Calculated properties

4H-silicon carbide, vacancy-N pair (V_Si–N_C), energetically preferred configuration in each charge state by DFT (r2SCAN) (remark: not checked against measurements) => lowest eigenvalue of the elastic dipole tensor in charge state 0 (positive for lattice expansion) -4.0 eV, intermediate eigenvalue of the elastic dipole tensor in charge state 0 (positive for lattice expansion) -1.1 eV, maximum eigenvalue of the elastic dipole tensor Pij for q = 0 (positive = expansive) 6.8 eV